| Compound | Symmetry | System | Method | Elastic strain energy [meV per atom] | Average in-plane normal stress (+ tensile, − compressive) [GPa] |
|---|---|---|---|---|---|
| 4H-SiC | P6_3mc, no. 186 | ε_biax = +3% in the (10-10) plane, all other strains zero | PET-OMAD-S (machine-learned potential) | 30.20 | 14.70 |